Computed values

At the vdW-DF2 level, (benzene)(1,3-cyclohexadiene)ruthenium adsorbed on bare β-Mo2N(001) (coverage 0.69 per nm², intact) (remark: partly dissociated, with a bond stretched by over 18%; the surface is metastable, as it has a lower form) shows a closest bonding distance of adsorbate Ru to surface Mo of 2.49 angstrom.